DFT results

- Ni2AgCuAl6 in P3m1: HSE06 (remark: doubtful: it includes the strain energy of another functional's geometry) formation energy -0.38 eV atom⁻¹
- CaAl₂Se₂S₂ in No. 81: r2SCAN formation energy -1.48 eV atom⁻¹
- SrCaSe4 in Imma: HSE06 (remark: doubtful: it includes the strain energy of another functional's geometry) formation energy -1.34 eV atom⁻¹
- La₄Ag₂PbGa in No. 166: PET-OMat-S (machine-learned potential) formation energy -0.45 eV atom⁻¹